DFT results

[PBEsol on r²SCAN+rVV10 geometries] free-standing rock-salt (Fm-3m) MgO(110) slab with 10 cation layers, double-sided adsorption, 7 H2O per side per (2×2) cell of 50 Å² (remark: not checked against measurements): energy relative to the bulk rock salt (Fm-3m) phase and free H2O at 0 K = -172.5 meV per cation